Crystal  Symmetry  Method  Bulk resistivity at room temperature [micro-ohm cm]
MgHf3N4  Pm-3m  r2SCAN  16.2
Li2Zr5N7  C2/m  r2SCAN  113.6
DyLuZn2Ga2  P3m1  r2SCAN  17.1
YCo2Si2  I4/mmm  r2SCAN  12.1
Nb2V3Si  P63/mmc  r2SCAN  58.7
Sc3HfN4  Pm-3m  r2SCAN  11.2
ScZr2N3  Pnnm  r2SCAN  35.4
ScNiAl2  Cmcm  r2SCAN  17.1
LiPt2Cu2  R-3m  r2SCAN  4.4
Sn2Sb  P-3m1  r2SCAN  14.3
Zr2BeBN  R3m  r2SCAN  14.1
Hf3RuOs2  P4/mmm  r2SCAN  4.9
ScHfInN  P-6m2  r2SCAN  13.7
RbPt6Cd6  Immm  r2SCAN  22.2
KBaAu4  P6/mmm  r2SCAN  19.6
LaNiGe3  I4mm  r2SCAN  14.8